Computed values

| formula | symmetry | system | functional | surface energy σ [J/m²] |
|---|---|---|---|---|
| NaAgGa2O4 | P-3m1 | (01-13) surface | r²SCAN | 0.96 |
| Sr2Pd3In | R-3m | (20-25) surface | r²SCAN | 0.78 |
| MnIr2 (001) | No. 139 | - | r²SCAN+rVV10 | 3.18 |
| Bi2O2S (101) | No. 139 | - | r²SCAN | 0.45 |
| RbSH (100) | No. 11 | - | r²SCAN | 0.18 |
| Nb2RuAl3 (21-30) | No. 194 | - | r²SCAN | 2.08 |
| rock-salt PbPo (210) | - | - | r²SCAN+rVV10 | 0.39 |
| Ta12WO33 (110) | No. 5 | - | r²SCAN+rVV10 | 1.22 |